BiSnPtIrHf2 [Pmm2] | r2SCAN | net magnetization: 0.00 μB/atom
ZnO [F-43m], temperature: 300 | Boltzmann equation in PET-MAD, on a structure that the potential relaxed and DFT didn't | wave-like tunneling fraction of κL at 300 K from the Boltzmann transport equation with a machine learning potential: 1.48 % | MLIP-BTE ratio of four-phonon to total scattering for heat-conducting modes at T = 300 K: 15.2 % | MFP below which phonons contribute 50% of κ_lat at 300 K (ML potential, BTE): 144.3 nm | κL along a at 300 K (MLIP, BTE): 64.95 W m⁻¹ K⁻¹ | phononic thermal conductivity κph parallel to the crystallographic b axis at 300 K from the BTE with a machine learning potential (MLP): 64.95 W m⁻¹ K⁻¹ | lattice thermal conductivity along the c axis at 300 K (BTE, MLIP): 64.95 W m⁻¹ K⁻¹ [experiment: ZnO (P63mc): thermal conductivity = 54 W/(m K) (single crystal, along c, 300 K); ZnO (wurtzite, P63mc): thermal conductivity = 60 W/(m K) (in the basal plane)]
CeLi2P2 [P-3m1] | r2SCAN+rVV10 | bulk modulus B: 59 GPa
HfSbTe [P4/nmm] | Meep, on r2SCAN | WGP extinction ratio at 365 nm: 47.0 dB | wire-grid polarizer transmittance at 365 nm: 61 %
Ir3Li4F [P63/mmc] | r2SCAN+rVV10, from the Fermi surface | mean plasma energy ħω_p: 6.55 eV
SnFeAg2S4 [I-4] | r2SCAN | enthalpy of formation: -0.39 eV atom⁻¹ [experiment: SnFeAg2S4 (phase not stated): formation enthalpy = -330.18 kJ/mol, or -0.42776 eV/atom (298 K, EMF)]
triiron nitride [C2221] | r2SCAN | density: 7.19 g cm⁻³ | energy relative to competing phases: 76 meV per atom | cohesion energy: 4.71 eV atom⁻¹ | Fermi-level density of states: 0.44 per eV per atom [experiment: Fe3N (P6322): density = 7.36 g/cm³]
Ta2YO5N [Pc], gap: HSE06, wavelength: 589, thickness: 500 | r2SCAN | calculated Kane parameter Ep for the transition across the lowest direct bandgap: 0.06 eV
BiSr8Sb3Se2 [C2] | HSE06 | calculated Eg^dir: 1.64 eV
Al3Ti4N7 [P3m1] | anisotropic Eliashberg theory in PBEsol | critical temperature within the anisotropic Migdal–Eliashberg formalism: 10.6 K
In8Ba4AsP7 [P3m1], carriers: holes | HSE06 with spin-orbit coupling where it matters, averaged at 300 K, over all directions | avg. mh* at the HSE06 level: 0.17 m₀
WV5Si2 [P-4m2] | r2SCAN | modulus of elasticity in shear: 108 GPa | elastic modulus (E): 279 GPa